| Compound | Symmetry | System | Method | Remark | Surface energy σ [J/m^2] |
|---|---|---|---|---|---|
| (100)-oriented ordered Cd0.5Zn0.5S surface | #33 | 10.2-Å-thick slab | Stillinger-Weber (force field) | - | 0.90 |
| (100)-oriented Ga2OSc4 surface | #139 | 6.3-Å-thick slab | DFT (LDA) | doubtful: it includes the strain energy of another functional's geometry | 1.52 |
| Y3CuAl3Si2 | P-62m | (10-10) surface, 17.8 Å film | hybrid DFT (HSE06) | doubtful: it includes the strain energy of another functional's geometry | 1.26 |
| (11-20)-oriented AsSe3Tl3 surface | #160 | 14.7-Å-thick slab | MACE-MPA-0 (machine-learned potential) | - | 0.19 |
| LaFe2PN | Cmcm | (100) surface, 7.5 Å film | r2SCAN+rVV10 | - | 2.08 |
| (110)-oriented Ga2GeS surface | #122 | 7.9-Å-thick slab | DFT-PBEsol | - | 0.63 |
| (110)-oriented C3Hf2V surface | #139 | 4.5-Å-thick slab | r2SCAN+SOC | doubtful: it includes the strain energy of another functional's geometry | 1.64 |
| (100)-oriented Ga2STe2 surface | #44 | 12.3-Å-thick slab | HSEsol+SOC | doubtful: it includes the strain energy of another functional's geometry | 0.36 |